According to r2SCAN, solute Ru atoms in Ta2C (P-3m1, #164) (rich limits set by the pure elements or spontaneous vacancies, ignoring other compounds) (remark: not checked against measurements; a lower, disordered structure isn't counted; this route is in doubt) has an equilibrium interstitial diffusion activation energy Q in the Ta-rich limit, measured from its lowest-energy site of 7.08 eV and an equilibrium interstitial diffusion activation energy Q in the C-rich limit, measured from its lowest-energy site of 8.18 eV. At the HSE06 on r²SCAN geometries level, an In atom (bonded to 5 O at 2.04 to 2.45 Å) in amorphous In-Ga-Zn oxide (In:Ga:Zn = 2:1:1) (defect-free, quenched sample 3) (remark: such values missed their lab check, which had only other elements; a learned potential made the glass; the sign means little, as η is near 1) shows a ¹¹⁵In nuclear quadrupole coupling constant (C_Q) of -203 MHz. According to rev-vdW-DF2, CH2C(O)CHC(CH2)O* + O* → CH2C(O)CHC(CH)O* + OH* on Ru(10-11) (remark: not checked against measurements) has a ΔrE for separately adsorbed species of 0.72 eV. At the r²SCAN+rVV10 level, one Ar atom on free-standing pristine monolayer InSe (in its well within the opening) shows a distance from the midplane of the sheet of 0.00 Å, an atoms-in-molecules (Bader) charge of the argon atom of -0.14 e, a closest Ar···In contact distance between guest and sheet of 2.94 Å, a pore widening, taken as the average in-plane shift of the nearest atoms away from the guest of 0.25 Å, a displacement of the most displaced sheet atom of 0.26 Å and a total spin moment Ms of 0.00 Bohr magnetons. At the optB88-vdW//rev-vdW-DF2 level, CH4 adsorbed on Si-terminated IrSi(011) (axes b < a < c) (remark: the same calculation in rev-vdW-DF2 missed its lab check on binding energies) shows a harmonic Gibbs free energy of adsorption at 10 Pa and 200 °C of 0.61 eV, a harmonic Gibbs free energy of adsorption at 10 Pa and 300 °C of 0.76 eV and a harmonic Gibbs free energy of adsorption at 10 Pa and 400 °C of 0.91 eV. According to transition-state theory on optB88-vdW//r²SCAN+rVV10 (no better than guessing on published processes), the initial uptake of HfCl4 after the inhibitor 3-hexyne (100 Pa; a layer with a one-molecule gap in each cell wherever it stays) on bare Cu(111) vs. a-HfO2 (6.7 OH/nm²) (precursor at 10 Pa) (remark: r2SCAN+rVV10 missed its lab check on sticking probabilities; first steps on ideal surfaces, not a film's selectivity; one patch of a glass that a learned potential made; the limits are for a further step that takes 1 s or no time; this approach missed its lab check on selectivity; uptake on HfO2 may be too high) has a lower limit of log10 of the uptake-rate ratio Cu(111)/HfO2 at 150 °C of -8.1, a lower limit of log10 of the uptake-rate ratio Cu(111)/HfO2 at 250 °C of -9.6, a lower limit of log10 of the uptake-rate ratio Cu(111)/HfO2 at 350 °C of -10.6, an upper limit of the log10 uptake-rate ratio Cu(111)/HfO2 at 150 °C of 0.0, an upper limit of the log10 uptake-rate ratio Cu(111)/HfO2 at 250 °C of 0.0 and an upper limit of the log10 uptake-rate ratio Cu(111)/HfO2 at 350 °C of 0.0. At the RPBE on r²SCAN geometries level, vacancy-mediated Pt diffusion in Ti2N (P4_2/mnm, #136) (on Ti's site, paired with a vacancy of Ti) (remark: not checked against measurements) shows an impurity–vacancy binding energy (positive if attractive) of 0.55 eV. According to rev-vdW-DF2//r²SCAN+rVV10, CF2 on substrate-free monolayer h-BN (coverage 0.74 per nm², intact) (remark: not checked against measurements) has an adsorption energy E_ads (negative = exothermic) of -0.17 eV.